Computed values

Calculations on Zn4Pt3Pd [P4/mmm, no. 123] with WC yield a formation enthalpy of -0.7 eV atom⁻¹.